Computed values

Formula; Case; Functional; Remark; Mean N-Ru ICOHP (added N bonded to 3 Ru, in an hcp hollow) [eV]; Mean N-Ru bond order ICOBI (added N bonded to 3 Ru, in an hcp hollow)
Ru(0001) surface carrying 5.3 adsorbed nitrogen atoms per nm², with no termination before adsorption; surface unit cell of 0.76 nm²; r2SCAN+rVV10; from a provisional projection; -5.20; 0.77